DFT results

| Formula | Functional | Assured hole density-of-states effective mass (HSE06) [m_0] |
|---|---|---|
| monoclinic ZnP2 | HSE06 | 1.19 |